Simulation summary

[PBEsol] La2AlGaO6 in R-3 (remark: doubtful: the cell and its end members may not have kept one structure): ΔH_mix relative to LaAlO3 (R-3c) and LaGaO3 (R-3c) = 3.766 meV atom⁻¹